InGaZnO$_{4}$ (amorphous), H atom (neighbours Ga at 1.60 Å (which has 3 O), Zn at 1.77 Å (3 O); nearest O at 2.64 and 2.73 Å) at interstitial H (charge -1; as H on metal; nearest metals Ga at 1.6 Å, Zn at 1.8 Å, Zn at 2.9 Å, Zn at 3.2 Å and Zn at 3.3 Å); HSE06 on r²SCAN geometries (remark: such values missed their lab check, which had only other elements; a learned potential made the glass; the structure isn't a minimum in HSE06; usually not the lowest form at this charge); quadrupole coupling C_Q of ²H 0.079 MHz; field-gradient asymmetry η 0.29